DFT results

[rev-vdW-DF2] LaYFe2Ge2Si4 [Amm2]: electronic DOS in a window of about ±0.2 eV centered on the Fermi energy = 0.433 states/eV per atom
[LAK] Ti-Ag compound Ti2Ag [I4/mmm]: volume = 18.1 Å^3/atom
[PBEsol] hafnium telluride (Hf5Te) [C2/m]: minimum optical phonon frequency ω_min at the Γ point (imaginary modes negative) = 62.73 1/cm
[PET-MAD-S 1.6 (machine-learned potential)] stannite Ag2CdGeSe4 [I-42m]: formation energy = -0.37 eV per atom